Computed values

Task: estimate the DFT (LDA) result for MnMgCl2Br2 [No. 12].
Answer: maximum site-projected spin moment 4.404 μB

Task: estimate the PBE+U result for SrPbTi2O6 [I-42m] (remark: doubtful).
Answer: hole conductivity effective mass (directional harmonic mean) 1.983 m0

Q: What does rigid-ion Morse (force field) give for BaCaSn2O6 [No. 123]?
A: The minimum optical phonon frequency ω_min at the Γ point (imaginary modes negative) is -63.53 cm⁻¹.

Q: What does DFT-PBE give for FePt3Pd2 [Pmmm]?
A: The net spin moment is 0.7 μ_B/atom.

Task: estimate the PET-MAD-S 1.6 (machine-learned potential) result for In2AlNSb2 [I-4m2].
Answer: polycrystalline shear modulus in the Voigt-Reuss-Hill approximation 25.11 GPa, VRH-averaged elastic modulus E 66.69 GPa, elastic constant C11 97.45 GPa, elastic constant C12 44.62 GPa, elastic constant C13 52.40 GPa and elastic constant C33 87.54 GPa

Task: estimate the DFT-PBEsol result for Sr2AlBiO6 [No. 123].
Answer: bulk modulus 139 GPa

Q: What does DFT-PBEsol give for SrZn2Ge2 [No. 139]?
A: The density of states within about 0.2 eV of the Fermi energy is 0.228 states/eV per atom.

Q: What does DFT-PBEsol give for Nb7MoN8 [Pmm2] (+2.4% biaxial strain in the (010) plane, other dimensions held)?
A: The density of states within about 0.4 eV of the Fermi energy is 0.265 states/eV per atom, the strain energy is 29.07 meV per atom and the direction-averaged in-plane stress σip (positive for tension) is 18.04 GPa.